Calculated properties

thermal atomic layer deposition of W on W(110) from WOF4 and NH3, with WOF4 dosed first, doses: 10 Pa for 2 s then 100 Pa for 10 s, with 5 s purges by a mean-field microkinetic model on RPBE//rev-vdW-DF2 (worse than guessing on published processes) (remark: this model missed its lab check; saturation is unsure, as dense layers rebuild the surface; no growth of W; that may be false, as this functional puts deposition too far uphill) → net areal density of W atoms added per cycle at 100 °C 0.00 atoms/nm², net areal density of W atoms added per cycle at 200 °C 0.00 atoms/nm², net areal density of W atoms added per cycle at 300 °C 0.00 atoms/nm²